Calculated properties

formula  symmetry  system  method  remark  result
Ba1 Hg2 Tl2  P42/mnm, tetragonal  crystal structure from r2SCAN  r²SCAN  -  product ρλ of resistivity and mean free path (constant mean free path, along a) 39.5 ×10⁻¹⁶ Ω m²; product ρλ of resistivity and mean free path (constant mean free path, along c) 22.3 ×10⁻¹⁶ Ω m²; product ρλ of resistivity and mean free path (constant mean free path, from the conductivity's mean over directions) 31.4 ×10⁻¹⁶ Ω m²
Sr1 Zn11  I41/amd, tetragonal  crystal structure from r2SCAN  r2SCAN with spin–orbit coupling  -  product ρλ of resistivity and mean free path (constant mean free path, along a) 22.9 ×10⁻¹⁶ Ω m²; product ρλ of resistivity and mean free path (constant mean free path, along c) 27.0 ×10⁻¹⁶ Ω m²; product ρλ of resistivity and mean free path (constant mean free path, from the conductivity's mean over directions) 24.1 ×10⁻¹⁶ Ω m²
Ag1 Cu1 O2  C2/m, monoclinic  r²SCAN geometry, b < c < a setting  GGA-PBEsol  it has a gap, or nearly one, in some functional, so may be no metal; the lattice has imaginary phonons at 295 K in one or more functionals  product ρλ of resistivity and mean free path (constant mean free path, from the conductivity's mean over directions) 42.7 ×10⁻¹⁶ Ω m²
LaPt2Si2  P4/nmm  r2SCAN structure  LAK  -  product ρλ of resistivity and mean free path (constant mean free path, along a) 9.90 ×10⁻¹⁶ Ω m²; product ρλ of resistivity and mean free path (constant mean free path, along c) 37.9 ×10⁻¹⁶ Ω m²; product ρλ of resistivity and mean free path (constant mean free path, from the conductivity's mean over directions) 13.1 ×10⁻¹⁶ Ω m²
Hf5 P7 Pd9  Amm2, orthorhombic  at the r2SCAN equilibrium geometry, lattice constants ordered a < c < b  r2SCAN with spin–orbit coupling  -  product ρλ of resistivity and mean free path (constant mean free path, along a) 48.8 ×10⁻¹⁶ Ω m²; product ρλ of resistivity and mean free path (constant mean free path, along b) 108 ×10⁻¹⁶ Ω m²; product ρλ of resistivity and mean free path (constant mean free path, along c) 45.4 ×10⁻¹⁶ Ω m²; product ρλ of resistivity and mean free path (constant mean free path, from the conductivity's mean over directions) 57.9 ×10⁻¹⁶ Ω m²
L12 NbRh3  -  crystal structure from r2SCAN  HSE  -  product ρλ of resistivity and mean free path (constant mean free path) 10.7 ×10⁻¹⁶ Ω m²
Ag2 Sr3  R-3, rhombohedral  crystal structure from r2SCAN  GGA-PBEsol  -  product ρλ of resistivity and mean free path (constant mean free path, along a) 36.0 ×10⁻¹⁶ Ω m²; product ρλ of resistivity and mean free path (constant mean free path, along c) 25.7 ×10⁻¹⁶ Ω m²; product ρλ of resistivity and mean free path (constant mean free path, from the conductivity's mean over directions) 31.8 ×10⁻¹⁶ Ω m²
O4 Pd2 Y1  I41/a, tetragonal  crystal structure from r2SCAN  HSE  -  product ρλ of resistivity and mean free path (constant mean free path, along a) 18.9 ×10⁻¹⁶ Ω m²; product ρλ of resistivity and mean free path (constant mean free path, along c) 4340 ×10⁻¹⁶ Ω m²; product ρλ of resistivity and mean free path (constant mean free path, from the conductivity's mean over directions) 28.3 ×10⁻¹⁶ Ω m²